Within r²SCAN+rVV10, C12H9O3PSe in R3c, No. 161 is found to have a C 2p electron count per atom (filled states) of 2.8, a centroid of the occupied C 2p PDOS (E_VBM = 0) of -4.91 eV, a H 1s electron count per atom (filled states) of 0.7, a centroid of the occupied H 1s PDOS (E_VBM = 0) of -6.66 eV, a P 3p electron count per atom (filled states) of 2.4 and a centroid of the occupied P 3p PDOS (E_VBM = 0) of -6.12 eV.

AlTiV2O6 in R3, No. 146 was studied in r²SCAN+U, where its Al 3p electron count per atom (filled states) equals 0.6, its centroid of the occupied Al 3p PDOS (E_VBM = 0) equals -6.64 eV, its Ti 3d electron count per atom (filled states) equals 2.0, its centroid of the occupied Ti 3d PDOS (E_VBM = 0) equals -5.32 eV, its V 3d electron count per atom (filled states) equals 3.2 and its centroid of the occupied V 3d PDOS (E_VBM = 0) equals -2.18 eV.

Within r²SCAN+rVV10, MoTe2 in P21/m, No. 11 is found to have a Mo 4d electron count per atom (filled states) of 5.4, a barycentre of the filled part of the Mo 4d band referenced to the Fermi energy of -2.66 eV, a Te 5s electron count per atom (filled states) of 1.8, a barycentre of the filled part of the Te 5s band referenced to the Fermi energy of -11.51 eV, a Te 5p electron count per atom (filled states) of 4.1 and a barycentre of the filled part of the Te 5p band referenced to the Fermi energy of -3.22 eV.

Ti3Ni2Ga4 in C2/m was studied in r²SCAN, where its Ti 3d electron count per atom (filled states) equals 2.9, its barycentre of the filled part of the Ti 3d band referenced to the Fermi energy equals -1.91 eV, its Ni 3d electron count per atom (filled states) equals 8.8, its barycentre of the filled part of the Ni 3d band referenced to the Fermi energy equals -2.33 eV, its Ga 4s electron count per atom (filled states) equals 1.1 and its barycentre of the filled part of the Ga 4s band referenced to the Fermi energy equals -7.23 eV.

Within r²SCAN, Cu2Sn in P4/nmm is found to have a Cu 3d electron count per atom (filled states) of 9.8, a barycentre of the filled part of the Cu 3d band referenced to the Fermi energy of -3.31 eV, a Sn 5s electron count per atom (filled states) of 1.6, a barycentre of the filled part of the Sn 5s band referenced to the Fermi energy of -7.29 eV, a Sn 5p electron count per atom (filled states) of 3.0 and a barycentre of the filled part of the Sn 5p band referenced to the Fermi energy of -3.46 eV.

Within r²SCAN+rVV10, C6H5AgN2O2S in P21/c, No. 14 is found to have a N 2p electron count per atom (filled states) of 3.3, a centroid of the occupied N 2p PDOS (E_VBM = 0) of -4.42 eV, a H 1s electron count per atom (filled states) of 0.6, a centroid of the occupied H 1s PDOS (E_VBM = 0) of -6.07 eV, a S 3p electron count per atom (filled states) of 3.8 and a centroid of the occupied S 3p PDOS (E_VBM = 0) of -3.70 eV.

Within r²SCAN+U, Na2UMoO6 in P21/c, No. 14 is found to have a U 6d electron count per atom (filled states) of 1.8, a centroid of the occupied U 6d PDOS (E_VBM = 0) of -4.96 eV, a U 5f electron count per atom (filled states) of 2.4, a centroid of the occupied U 5f PDOS (E_VBM = 0) of -3.57 eV, a Mo 4d electron count per atom (filled states) of 3.7 and a centroid of the occupied Mo 4d PDOS (E_VBM = 0) of -4.18 eV.

Within r²SCAN+rVV10, Pb2Cu(OH)2Br3 in I41/acd is found to have an O 2p electron count per atom (filled states) of 4.9, a centroid of the occupied O 2p PDOS (E_VBM = 0) of -4.91 eV, a H 1s electron count per atom (filled states) of 0.3, a centroid of the occupied H 1s PDOS (E_VBM = 0) of -7.18 eV, a Br 4p electron count per atom (filled states) of 5.5 and a centroid of the occupied Br 4p PDOS (E_VBM = 0) of -3.24 eV.